First-principles data

r²SCAN predicts that antimony-doped Hf0.5Zr0.5O2 in the polar Pca2_1 phase, Sb on 12.5% of cation sites with compensating V_O on 3.12% of O sites (fully relaxed, one Hf14Zr14Sb4O62 special quasirandom structure (SQS), single-domain, x_1 along the long axis and x_3 along P, with P referenced to fluorite) (remark: not checked against measurements) has a stiffness coefficient C11 of 251 GPa, a stiffness coefficient C22 of 311 GPa, a stiffness coefficient C33 of 299 GPa, a stiffness coefficient C23 of 94 GPa, a stiffness coefficient C13 of 69 GPa and a stiffness coefficient C12 of 104 GPa.

LC-ωPBE-D3(BJ)/SMD//B3LYP-D4 gives aq. HO2⁻ oxidation of SiH(GeH3)(OH)-GeH3 (Si-Ge bond, cluster model for SiGe) (explicit solvation by 3 extra waters, 1 molar etchant, oxidation in more than one elementary step) (remark: this method missed its lab check; the change with temperature is unreliable; ωB97M-V's barriers for Ge and SiGe are far above those from measured etch rates) a per-bond log10 TST rate (rate in s⁻¹) for 1 M etchant at T = 80 °C of 4.7.

optB88-vdW//rev-vdW-DF2 gives CH3O* on Ni-terminated δ-Ni2Si(100) (b < a < c) (periodic surface cell of 1.05 square nanometres) (remark: not checked against measurements) a coverage-dependent average formation energy per adsorbate, θ = 1.0 nm⁻², relative to CH4, H2O and H2 in the gas phase of 0.23 eV, a coverage-dependent average formation energy per adsorbate, θ = 2.9 nm⁻², relative to CH4, H2O and H2 in the gas phase of 0.24 eV, a coverage-dependent average formation energy per adsorbate, θ = 3.8 nm⁻², relative to CH4, H2O and H2 in the gas phase of 0.27 eV, a coverage-dependent average formation energy per adsorbate, θ = 5.7 nm⁻², relative to CH4, H2O and H2 in the gas phase of 0.38 eV, a coverage-dependent average formation energy per adsorbate, θ = 7.6 nm⁻², relative to CH4, H2O and H2 in the gas phase of 0.43 eV and a coverage-dependent average formation energy per adsorbate, θ = 10.5 nm⁻², relative to CH4, H2O and H2 in the gas phase of 0.83 eV.

optB88-vdW//rev-vdW-DF2 gives H2O adsorbed on RhSi(011) (MnP type, b < a < c setting) with Si termination (remark: the same calculation in rev-vdW-DF2 missed its lab check on binding energies) a ΔG_ads (harmonic approximation, 200 °C, 10 Pa) of 0.47 eV, a ΔG_ads (harmonic approximation, 300 °C, 10 Pa) of 0.69 eV and a ΔG_ads (harmonic approximation, 400 °C, 10 Pa) of 0.91 eV.

r²SCAN gives amorphous InGaZnO4 (quenching rate = 3 K/ps) with one O atom replaced by N (charge 0, with N bonded to Ga at 1.88 Å, Zn at 1.90 Å, In at 2.10 Å) (remark: a learned potential made the glass) a Bader charge q_Bader of that N of -1.13 e.

ωB97M-V//ωB97X-D3(BJ) predicts that the reaction Rh(CO)2(NO)(g) → Rh(CO)(NO)(g) + CO(g) (remark: not checked against measurements) has a D_0 of 1.06 eV.

HSE predicts that Pt on the Hf site in ordered Hf0.5Zr0.5O2 in Pc (net magnetization 0 μB (q = 0), 1 μB (q = -1)) (remark: the host also self-traps holes; such values missed their lab check) has a photoluminescence linewidth at 0 K for recombination of a valence-band hole with the defect in charge state -1 of 0.48 eV.

PBEsol on r²SCAN+rVV10 geometries gives a free-standing (001) film of 6 cation layers cut from monoclinic (P21/c) HfO2 (2×1 cell, bare, doped with 2 N for O and 1 O vacancy per 53 Å² cell, dopants in the middle layers) (remark: not checked against measurements) a reaction energy for N doping by NH3 with H2O given off of 3.051 eV per N and a magnitude of the doping-induced change in the vacuum-level step of 0.12 eV.

r²SCAN+rVV10 gives a freestanding (10-10)-oriented α-Al2O3 (corundum structure, R-3c) film 12 cation layers thick (orientation given for a 4.8 × 4.8 × 13.0 Å bulk cell, each surface with 3 NH in place of 3 O per 62 Å²) (remark: not checked against measurements) an expansion (+) or contraction (−) of the 1–2 cation layer spacing relative to bulk (numbering starts at the outermost layer, both faces averaged) of -3.0 %, an expansion (+) or contraction (−) of the 2–3 cation layer spacing relative to bulk (numbering starts at the outermost layer, both faces averaged) of 7.8 %, an expansion (+) or contraction (−) of the 3–4 cation layer spacing relative to bulk (numbering starts at the outermost layer, both faces averaged) of -4.2 %, an expansion (+) or contraction (−) of the 4–5 cation layer spacing relative to bulk (numbering starts at the outermost layer, both faces averaged) of 2.5 %, an expansion (+) or contraction (−) of the 5–6 cation layer spacing relative to bulk (numbering starts at the outermost layer, both faces averaged) of -1.4 % and an expansion (+) or contraction (−) of the 6–7 cation layer spacing relative to bulk (numbering starts at the outermost layer, both faces averaged) of 1.0 %.

rev-vdW-DF2 gives the reaction Ru(dmpd)2* → Ru(dmpd)* + dmpd* on Ru(10-15) (dmpd: 2,4-dimethylpentadienyl) (remark: this method missed its lab check; DFT didn't follow the whole path) an activation barrier relative to the adsorbed reactant of 0.18 eV and an apparent activation barrier, referenced to the gas-phase reactant of -4.50 eV.

ωB97M-V//ωB97X-D3(BJ) predicts that the gas-phase dissociative electron attachment e⁻ + SiPh(OMe) → Si(OMe) + Ph⁻ (remark: not checked against measurements) has a thermochemical onset at 0 K of 2.63 eV.

transition-state theory on r²SCAN+rVV10 gives the reaction RuO4 → RuO4* (in which the surface's Si-N bond parts) at a full inhibitor layer of butyltrihydroxysilane (bound by Si(nBu)(OH)3 + NH2* → SiC4H11O3* + NH3; 3.4 per nm²), less one molecule per cell, on amorphous Si3N4 with 4.3 NH2 and 4.3 NH per 100 Å² of surface (supercell area 1.16 nm², p_gas = 10 Pa) (remark: not checked against measurements; a structure isn't fully relaxed; from a constrained structure, not a true saddle; its edge-sharing tetrahedra may be unusually reactive; one patch of a glass that a learned potential made; other bonds change too; the reference layer relaxed to a lower form; the slab has a lower form; with estimated vibrations) a log10 of the prefactor of the reaction from the adsorbed state in s⁻¹ at 250 °C of 12.3 and a log10 of the forward rate constant from the adsorbed state (s⁻¹) at 250 °C of -29.5.

r²SCAN predicts that a dangling bond on an As atom back-bonded to two Ga atoms close to the As-terminated GaAs(001)/Al₂O₃ interface (0.7 Å into the GaAs from interface 1, the upper As-terminated (001) face of GaAs against Al2O3, total charge 0, reaction: among the atoms of As• + H2O, a step that breaks O-H and forms As-H and Al-O) (remark: one path at one site in one model; a more direct path may be much lower; the reactants have a lower arrangement; not checked against measurements) has a forward energy barrier of 0.36 eV.

r²SCAN-D4//ωB97X-D3(BJ) gives gaseous Ir(OMe)⁻ (doublet, anion of: methoxoiridium) (remark: a ground state's spin is unsure) an electronic spin-state splitting E_quartet − E_doublet of -0.05 eV.

HSE06 on r²SCAN geometries predicts that an O atom (neighbours Ga at 1.94 Å (which has 5 O), Zn at 2.05 Å (4 O), Zn at 2.15 Å (4 O), In at 2.34 Å (6 O); 2.47 Å from the defect) at interstitial H (charge 0; as H on metal; nearest metals Zn at 1.7 Å, Ga at 2.5 Å, Ga at 2.8 Å, Ga at 2.9 Å and In at 2.9 Å) in amorphous In-Ga-Zn oxide (In:Ga:Zn = 1:2:1) (remark: a learned potential made the glass; this form is never the stable one in HSE06) has a Ns↑ − Ns↓ in the atom's PAW sphere of 0.004 electrons and a p-orbital spin population in the atom's PAW sphere of 0.097 electrons.

r²SCAN+rVV10 gives Sc+Ta co-substituted ZrO2 with the tetragonal P42/nmc structure (cation-site fractions: 3.12% Sc, 3.12% Ta) (zero stress, one Zr30ScTaO64 special quasirandom structure (SQS)) an effective CN of Sc of 6.5, a mean Sc bond length of 2.169 Å, an effective CN of Zr of 6.7, a mean Zr bond length of 2.154 Å, an effective CN of Ta of 4.5 and a mean Ta bond length of 1.948 Å.